Q: What does r2SCAN with semicore states give for an O atom (bonded to 2 Ga and 1 Zn at 1.81 to 2.00 Å) in InGaZnO4 in a low-density amorphous state at 4.75 g/cm³ (pristine, quenched model 8) (remark: such values missed their lab check; a learned potential made the glass)?
A: The quadrupole coupling C_Q of ¹⁷O is 4.95 MHz.

Task: estimate the HSE06 on r2SCAN geometries result for an O atom (bonded to 2 In, 1 Ga and 1 Zn; 3.68 Å from the defect) at interstitial H (charge +1; as a hydroxyl; nearest metals Ga at 2.3 Å, Ga at 2.5 Å, Zn at 2.7 Å, Ga at 3.3 Å and In at 3.3 Å) in a-In–Ga–Zn–O with cation ratio In:Ga:Zn = 2:1:2 (remark: such values missed their lab check; a learned potential made the glass; includes a lasting rearrangement of the glass).
Answer: quadrupole coupling C_Q of ¹⁷O 2.45 MHz